Computed values

At the hybrid DFT (HSE06) level, B4N2PAs (space group P3m1) (+0.75% shear strain between [11-20] and [0001]) (remark: without LO-TO splitting) shows an ω_max(Γ) of 1064 cm^-1.